Calculated properties

Q: What does RPBE ΔSCF on r2SCAN+rVV10 geometries give for a surface Ru atom (bonded to O and 9 Ru, and to In of the adsorbate; 1.2 Å below the adsorbate-free surface's top heavy atom; one of 3 alike) beside reacted InCl3 (split into In (on Ru) and 3 × Cl (on Ru)) on (2×2)-O/Ru(0001) (0.25 ML, hcp hollow) (θ = 0.99 nm⁻²) (remark: its lab check passed, but had no case like this; other products may be lower)?
A: The Ru 3d5/2 BE (vs. EF, one-point calibration to experiment) is 280.01 eV and the Ru 3d5/2 CLS relative to the substrate component is 0.01 eV.